Calculated properties

Compound	System	Method	Remark	Eth (Hf ejected as HfF4) [eV]
reconstructed bare monoclinic HfO2(001) with O then replaced by 2 F at 8.5 per nm²	recoil ejection of HfF from the surface, Hf at z_top − 1.57 Å (z_top = highest atom), HfF kicked as one unit along the outward normal, bonded to the surface via 1 Hf-O and 5 Hf-F, A = 1.06 nm², T = 0 K	r2SCAN molecular dynamics	not checked against measurements; may be off, as the trajectory didn't conserve energy well; the threshold for a recoil of one of its atoms alone could be quite different	6.21